DFT results

- bilayer InS (GaSe type), antiparallel, AbbA CbbC, stacking order: bottom → top, anions: uppercase: r²SCAN+rVV10 (remark: not checked against measurements) energy vs. the AbbA BaaB stacking 4.90 meV per unit cell